Calculated properties

- Ba3BiAlO3 in P21/m: r2SCAN+rVV10 density ρ 5.66 g/cc, decomposition energy (negative if stable) 22 meV per atom, cohesive energy (E_coh) 5.26 eV per atom
- TiPtH in P4/nmm: r2SCAN density ρ 11.93 g/cc, cohesive energy (E_coh) 4.93 eV per atom, density of states at the Fermi level 0.412 per eV per atom
- triclinic LiPbP3O9 in P-1, triclinic: r2SCAN density ρ 4.21 g/cc, decomposition energy (negative if stable) 1 meV per atom, cohesive energy (E_coh) 5.15 eV per atom
- monoclinic Tl3GaS3 in P21/c, monoclinic: optB86b-vdW density ρ 6.91 g/cc, decomposition energy (negative if stable) 19 meV per atom
- tetragonal La2Ir in I4/mcm, tetragonal: PBE density ρ 9.19 g/cc, decomposition energy (negative if stable) 113 meV per atom, cohesive energy (E_coh) 5.76 eV per atom, density of states at the Fermi level 1.47 per eV per atom
- hexagonal BaSi2 in P6/mmm, hexagonal: PBE density ρ 4.24 g/cc, cohesive energy (E_coh) 4.01 eV per atom, density of states at the Fermi level 0.67 per eV per atom; vs measured: BaSi2 (orthorhombic BaSi2 type, Pnma): density = 3.68 g/cm³
- tetragonal NbPtAu in P4mm, tetragonal: r2SCAN density ρ 16.13 g/cc, decomposition energy (negative if stable) 41 meV per atom, cohesive energy (E_coh) 5.61 eV per atom, density of states at the Fermi level 0.55 per eV per atom
- hexagonal CsLaAu4 in P6/mmm, hexagonal: r2SCAN density ρ 9.94 g/cc, decomposition energy (negative if stable) -7 meV per atom, cohesive energy (E_coh) 3.70 eV per atom, density of states at the Fermi level 0.28 per eV per atom
- tetragonal Tl2PdCl4 in P4/mmm, tetragonal: r2SCAN+rVV10 density ρ 5.26 g/cc, decomposition energy (negative if stable) 11 meV per atom, cohesive energy (E_coh) 3.07 eV per atom
- triclinic Al3WN5 in P1, triclinic: r2SCAN density ρ 4.93 g/cc, decomposition energy (negative if stable) 227 meV per atom, cohesive energy (E_coh) 5.76 eV per atom
- rhombohedral Ti4CH3 in R-3m, rhombohedral: r2SCAN+rVV10 density ρ 4.53 g/cc, decomposition energy (negative if stable) 68 meV per atom, cohesive energy (E_coh) 4.88 eV per atom, density of states at the Fermi level 0.49 per eV per atom
- orthorhombic HgPbP14 in Pnma, orthorhombic: r2SCAN density ρ 3.87 g/cc, cohesive energy (E_coh) 3.23 eV per atom